Calculated properties

attack of HF2⁻ in water that breaks the Si-Si bond (SiH2-SiH2) of cyclic SiH2(SiH2)5 (an a-Si cluster model), 3 additional explicit water molecules, 1 M etchant, associative mechanism
functional: ωB97M-V/SMD//B3LYP-D4
remark: this method missed its lab check; no saddle was found, so a constrained structure stands in for it
ΔG(separated reactants → TS2) for Si–Si bond cleavage at 25 °C: 86.9 kJ mol⁻¹

diffusion of the pair of substitutional Al and a vacancy on Si sites along the (112)[1-10] symmetric tilt grain boundary in C11b WSi2
functional: r2SCAN meta-GGA
remark: not checked against measurements
energy barrier to migration along [1-10]: 2.18 eV
energy barrier to migration along [11-1]: 2.84 eV
minimum migration barrier over directions, relative to the bulk value: 1.51 eV
migration barrier in the easiest direction minus the bulk's, plus the segregation energy: -0.09 eV

ferroelectric SrBi2Ta2O9, lithium-on-bismuth substitution (LiBi)
functional: r2SCAN meta-GGA
remark: the spin is unsure
N_unpaired (q = +3): 1
N_unpaired (q = +2): 2
N_unpaired (q = -2): 0.0
local magnetic moment on the Li atom in charge state +3, within its PAW sphere: 0.00 Bohr magnetons
local magnetic moment on the Li atom in charge state +2, within its PAW sphere: 0.01 Bohr magnetons

CH2NH surface species on a NiAl(100) slab with aluminum termination
functional: detailed balance with unit sticking on rev-vdW-DF2
remark: this method missed its lab check on binding energies
lg(k_des/s⁻¹) at T = 200 °C: -11.7
lg(k_des/s⁻¹) at T = 300 °C: -6.5
lg(k_des/s⁻¹) at T = 400 °C: -3.0

the first transition state in the aqueous cleavage of the Si-N bond of Si(OH)3-NHSiH3 (a cluster model of silicon nitride) by F⁻, 6 further explicit waters, etchant at 1 mol/L, associative path; at this point: Si-F forms
functional: B3LYP-D4/C-PCM
length of the Si–N bond to the leaving group: 1.713 angstrom
imaginary frequency (absolute value): 136 cm^-1
length of the forming Si–F bond: 2.210 angstrom
angle of the bond being formed to the leaving-group bond: 79 deg

zincblende ZnS, vacancy-vacancy pair (VS–VZn), charge -2, atom: Zn with 4 S at 2.26 to 2.38 Å, 3.7 Å from the defect
functional: r2SCAN meta-GGA
Zn Bader charge q (ground state): 0.92 e
Δq_Bader(Zn) relative to the pristine bulk: -0.02 e

(Si2O)≡Si• + S near the interface of HfO2/SiO2 on Si(001), 0.5 Å into the silicon from its lower (001) interface with SiO2 (interface 4)
functional: HISS
remark: one site in one model; a lower structure may be missing; the passivant also bonds to other atoms; its rebonding leaves an atom further out short of a bond; its depth differs with its charge; the same calculation in HSE06 missed its lab check
ε(0/-1) − E_VBM, Si: 0.49 eV

V_O near the a-SiO2/β-Ga2O3(-201) interface, 5.1 Å into the amorphous SiO2 from interface 1, total charge 0, reaction: Si-Si + a free H atom → Si• + H-Si, or a bridge of H
functional: HISS
remark: one path at one site in one model; not checked against measurements
E_init relative to the isolated neutral site and a free H atom: 0.17 eV
transition-state energy relative to the neutral site plus a free H atom: 0.23 eV
energy of the final state relative to the neutral site alone and an isolated H atom: -1.16 eV

InGaZnO4 (R3m) with Sc on 11.1% of the Zn sites (1.4×10²¹ cm⁻³), crystal with Ga and Zn in separate layers, periodic array of neutral dopants, at the undoped r2SCAN lattice, no spin-orbit coupling
functional: HSE06 on r2SCAN geometries
remark: not checked against measurements
host-core-aligned shift of the valence band maximum (VBM) with doping: -0.158 eV
band-unfolding weight of the VBM state: 72 %
Sc-projected weight of the valence-band edge: 0.4 %
shift of the conduction band minimum on doping, referenced to the host atomic cores: -0.129 eV
spectral weight retained by the conduction band edge: 99 %
Sc character of the CBM: 0.7 %

clean AlSb(110), reaction Al(CH3)3(g) → Al(CH3)2* + CH3* (dissociative adsorption; Al(CH3)2 goes to the Sb atom and CH3 to the Al atom) at two bonded surface atoms (bare Al and bare Sb), 1.61 nm² cell
functional: ωB97M-V//r2SCAN+rVV10
remark: r2SCAN+rVV10 missed its lab check on barriers
activation barrier relative to the adsorbed state: 0.09 eV
TS energy vs. separated reactants: -1.15 eV
energy barrier of the reverse step: 0.38 eV

ordered Hf0.5Zr0.5O2 (space group Pc), fluorine-gallium pair (FO–GaHf), polar orthorhombic phase, Hf and Zr in alternate (001) planes, charge +1, spin 1/2, on the O site with 2 Hf and 1 Zr at a mean 2.11 Å, about C1 symmetry, nucleus: O with 1 Ga at 2.02 Å, 1 Zr at 2.37 Å and 1 Hf at 2.40 Å, with the most spin
functional: DD-PBE0 on HSE06 geometries
remark: a lower, rearranged state exists
isotropic part of the ¹⁷O hyperfine tensor: -49.5 MHz
electron–nuclear dipolar coupling constant T for ¹⁷O (A∥ = A_iso + 2T): -128 MHz
quadrupolar coupling constant χ of oxygen-17: -13.5 MHz
net spin within the atom's Voronoi cell: 0.860 electrons

HfO2 (space group Pca21), Ta on Hf's site, charge -1, spin 1, about C1 symmetry, nucleus: Hf with 7 O at 2.05 to 2.26 Å, 3.51 Å from the atom with the most spin
functional: DD-PBE0 on HSE06 geometries
remark: the electron may be partly the host's own
net spin within the atom's Voronoi cell: 0.007 electrons

cubic boron monoarsenide, copper atom occupying a boron lattice site, energetically preferred configuration in each charge state
functional: r2SCAN meta-GGA
remark: not checked against measurements
elastic dipole P at charge -2, Fermi level at the valence band maximum, with P_ij = P δ_ij (positive for expansion of the host): 9.9 eV

Al(CH3)2Cl + H2O2 → Al(CH3)(OOH)Cl + CH4 protolysis transition state in the gas phase, on the singlet surface
functional: ωB97X-D3(BJ)
Al···C separation in the bond undergoing cleavage: 2.10 angstrom
MBO(Al–C) for the breaking bond: 0.71
H···O separation in the bond undergoing cleavage: 1.19 angstrom
MBO(H–O) for the breaking bond: 0.49
length of the forming Al–O bond: 1.93 angstrom
Mayer bond index for the forming Al-O bond: 0.58

single Re adatom on the Si(111)–CH3 surface at full termination, one CH3 per top Si site, unreacted on the surface
functional: rev-vdW-DF2
remark: the same calculation in r2SCAN+rVV10 missed its lab check; rests on an intact structure that is metastable against reacting with the surface
adatom adsorption energy vs. free atom, sign chosen so that positive means bound: 0.14 eV

amorphous multicomponent oxide with In, Ga and Zn cations in a mole ratio of 3:2:1, Ga atom (neighbours O at 1.80, 1.83, 1.84 and 1.99 Å; nearest metal In at 2.89 Å; 2.34 Å from the defect) at an O vacancy (charge +2; the missing O was bonded to 2 In and 1 Ga; nearest metals Ga at 2.3 Å, In at 2.5 Å, In at 2.6 Å, Zn at 2.9 Å and In at 3.1 Å)
functional: HSE06 on r2SCAN geometries
remark: such values missed their lab check; a learned potential made the glass
⁷¹Ga quadrupole coupling constant (C_Q): 30.9 MHz
electric-field-gradient (EFG) asymmetry η: 0.36